{"formula": "BiSbSe2Te", "case": "neutral selenium vacancy defect (next to 2 Bi and 1 Sb) in a sheet, 20-atom cell", "xc": "HSE06@PBE", "electron affinity χ [eV]": 4.39}
{"formula": "Sn3S2Se", "sg": "P-3m1, No. 164", "case": "neutral antisite tin on the sulfur sublattice, 24-atom cell, from the pure elements", "xc": "GGA-PBEsol", "remark": "doubtful", "defect formation energy [eV]": 1.98}
{"formula": "In6AlGaP2Sb6", "sg": "Imm2, No. 44", "xc": "r²SCAN", "ρ_calc [g/cm^3]": 5.257, "average nearest-neighbour interatomic distance [Å]": 2.621, "length of lattice vector a [Å]": 8.885, "lattice parameter b [Å]": 8.904, "c [Å]": 12.60, "avg. distance from Ga to its 4 NNs [Å]": 2.650}
{"formula": "Si2CGe", "sg": "Pmn21", "xc": "GGA-PBE", "remark": "doubtful: it includes the strain energy of another functional's geometry", "E_form [eV/atom]": 0.27}
{"formula": "cubic diamond (C)", "case": "(110) slab, 7.5 Å film, hydrogen-capped", "xc": "r²SCAN", "theoretical electronic band gap [eV]": 2.58, "lab value": "C (diamond, Fd-3m): band gap 5.45 eV (undoped)"}
{"formula": "Hf4TaC5", "sg": "I4/m, No. 87", "case": "chlorine-for-carbon substitution (next to 4 Hf and 2 Ta), 5% Cl", "xc": "GGA-PBE", "DOS within ~0.4 eV of EF [states/eV per atom]": 0.188}
{"formula": "Ti2MoReS8", "sg": "Pmm2", "xc": "PBE+D3(BJ)", "ρ_calc [g/cm^3]": 5.013, "average nearest-neighbour interatomic distance [Å]": 2.388, "length of lattice vector a [Å]": 3.176, "lattice parameter b [Å]": 11.81, "c [Å]": 5.600, "avg. distance from Ti to its 6 NNs [Å]": 2.412}
{"formula": "InGaO3", "sg": "R-3", "case": "(0001) surface, 9.3 Å film", "xc": "PBE+D3", "ionization potential [eV]": 6.18}
{"formula": "(010)-oriented InGaAlN3 surface", "sg": "Cm, No. 8", "case": "4.9 Å film", "xc": "PET-MAD-S 1.6 (machine-learned potential)", "surface energy γ [J m⁻²]": 1.90}
{"formula": "(11-20)-oriented SnSi5 surface", "sg": "P3m1, No. 156", "case": "8.0 Å film, hydrogen-capped", "xc": "DFT-LDA", "theoretical lowest direct bandgap [eV]": 1.129}
{"formula": "SrSn3", "sg": "Pm-3m, No. 221", "xc": "GGA-PBEsol", "remark": "doubtful", "DOS within ~0.4 eV of EF [states/eV per atom]": 0.487}
{"formula": "Pt4Se5Te3", "sg": "P3m1", "xc": "GGA-PBE", "DOS within ~0.4 eV of EF [states/eV per atom]": 0.330}